1. quartz (SiO2) in P3_221, B on the Si site complexed with an interstitial H atom (B_Si–H_i), charge -1, spin 1/2, about C1 symmetry, nucleus: Si with 4 O at 1.58 to 1.63 Å, 2.37 Å from the atom with the most spin: HSE06 (remark: this charge is never the stable one; the isotropic part lacks core polarization) isotropic ²⁹Si hyperfine parameter A_iso 6.42 MHz, A_dip(²⁹Si) (A∥ = A_iso + 2A_dip) -0.51 MHz
2. bare monoclinic ZrO2(-111), reaction Zr* + Hacnac(g) → Zr(acnac)* + H* (on O) (acnac = 4-iminopent-2-en-2-olate) at a top Zr atom (originally bonded to 6 O), 1.33 nm² cell: HSE06-D3(BJ)//r²SCAN+rVV10 (remark: not checked against measurements) reaction energy of the ligand's uptake -2.46 eV
3. ferroelectric orthorhombic HfO2, F on the O site (F_O), on the 4a site with 3 Hf + 1 O neighbours at a mean 2.21 Å: DD-RSH-CAM (remark: this method missed its lab check) highest stable charge state 1 e, lower end of the stable charge-state range -1 e
4. Ga-Zn-O in the amorphous phase (Ga:Zn at. ratio 2:1), O atom (bonded to 2 Ga and 1 Zn; 2.44 Å from the defect) at interstitial H (charge -1; as a hydroxyl; nearest metals Ga at 2.5 Å, Ga at 2.5 Å, Zn at 2.6 Å, Zn at 2.7 Å and Ga at 3.1 Å): HSE06 on r²SCAN geometries (remark: such values missed their lab check; a learned potential made the glass; metals trap two of the electrons, and in HSE06 such forms are almost never as stable as charge +1; includes a lasting rearrangement of the glass) electric quadrupole coupling constant C_Q of the O-17 nucleus 5.23 MHz
5. tetragonal (P42/nmc) ZrO2 with Ce on 18.8% of the cation sites, stress-free, one quasi-random Zr26Ce6O64 cell: r2SCAN shortest pseudocubic lattice parameter 5.161 angstrom, pseudocubic lattice parameter b_pc, with a_pc ≤ b_pc ≤ c_pc 5.163 angstrom, length of the longest pseudocubic cell edge 5.274 angstrom
6. amorphous InGaZnO4 (cooled at 3 K/ps), In atom (bonded to 5 O; 3.28 Å from the defect) at an O vacancy holding two H (charge +2; as one H on metal and a hydroxyl; the missing O was bonded to 3 In and 1 Zn; nearest metals In at 2.1 Å, In at 2.1 Å, In at 2.6 Å, Zn at 2.7 Å and Ga at 3.2 Å): r2SCAN (remark: not checked against measurements; a learned potential made the glass; without the cell's charged background, about 0.2 eV higher per unit of positive charge; with the core hole its sign may differ) initial-state In 1s core-level binding energy shift relative to the In average in the defect-free film -0.12 eV, change in the atom's initial-state In 1s binding energy on introducing the defect 0.16 eV
7. clean Mo(110), inhibitor layer of phenol (bound by phenol → C6H5O* + ½ H2), 1.54 nm² cell: rev-vdW-DF2//r²SCAN+rVV10 (remark: r2SCAN+rVV10 missed its lab check on layers' densities and losses) saturation density of molecules, until sites are exhausted or further molecules bind over 2.0 eV more weakly than the first 2.6 molecules per nm²
8. gas-phase reaction CdMe2 → CdMe + Me: ωB97M(2)//PBE0-D3(BJ) (remark: the same calculation in ωB97M-V missed its lab check) bond-breaking enthalpy at 298 K 266.8 kJ mol⁻¹